BiSb2Te4 in R-3m was studied in r2SCAN+D3(BJ), where its lattice constant a equals 4.479 Å and its lattice constant c equals 39.64 Å.
A Ga dopant on an Al site in AlFeCrW in F-43m (1 in 8) was studied in DFT (r2SCAN) (remark: doubtful: the cells may be in different spin or electronic states, so their differences needn't come from the stated change), where its lattice constant a equals 5.905 Å, its mean distance from the doped site to its 8 nearest neighbours equals 2.553 Å and its change in volume per atom equals 0.735 %.
Within DFT (r2SCAN), W4ZrO12 in I4/mmm is found to have a lattice constant a of 7.625 Å and a lattice constant c of 7.319 Å.
Within DFT (r2SCAN), Pd6LaTe2 in Cm is found to have a lattice constant a of 5.899 Å, a lattice constant b of 5.899 Å and a lattice constant c of 10.96 Å.